{"formula": "InGaZnO4 in the amorphous phase", "case": "O atom (bonded to 1 In, 1 Ga and 1 Zn at 1.82 to 2.10 Å), no defects, quench #6", "xc": "HSE06 on r2SCAN geometries", "remark": "such values missed their lab check; a learned potential made the glass", "¹⁷O C_Q [MHz]": -3.36}